Calculated properties

PET-OMAD-S (machine-learned potential) run on Ti6AlAs2 in P31m, neutral Al-on-As antisite, 27-atom cell, from the pure elements finished: formation energy = 2.28 eV
hybrid DFT (HSE06) run on triclinic Sc2Co2Si in P-1, neutral vacant Si site, supercell size: 30 atoms, reference: pure elements (remark: doubtful: it includes the strain energy of another functional's geometry) finished: formation energy = 3.78 eV
MS-B86bl run on tetragonal Zr3Au in P4/mmm, (110) face, 11.3 Å slab (remark: doubtful: it includes the strain energy of another functional's geometry) finished: γ_surf = 1.63 J m⁻²
DFT (PBEsol) run on trigonal Co2Ag3Cu in P3m1, (11-20) face, 4.0 Å slab finished: density of states within about 0.2 eV of the Fermi energy = 0.793 states/eV per atom, spin polarization P close to the Fermi level = -54.93 %, maximum local spin moment = 1.938 Bohr magnetons